clean Mo(110) surface, surface Mo atom (bonded to 10 Mo, and to O of the adsorbate; 0.2 Å above the adsorbate-free surface's top heavy atom; one of 3 alike) beside intact adsorbed Hf(OEt)4, surface coverage 0.65 nm⁻²; r2SCAN ΔSCF on r2SCAN+rVV10 geometries (remark: its lab check passed, but had no case like this); Mo 3d5/2 binding energy (referenced to the Fermi level, calibrated to one measured line) 227.96 eV; Mo 3d5/2 binding energy shift relative to the substrate peak 0.07 eV; initial-state component of the Mo 3d5/2 binding energy shift with respect to the substrate line 0.23 eV; final-state relaxation term in BE(Mo 3d5/2) − BE(substrate Mo 3d5/2) -0.16 eV